DFT results

| Formula | Symmetry | Functional | Mean distance from the As site to its 7 nearest neighbours [Å] |
|---|---|---|---|
| Zn₃As₂S₂Cl₈ | C2/m | GGA-PBEsol | 2.877 |
| SrCaCd₄As₄ | C2/m | r²SCAN | 2.913 |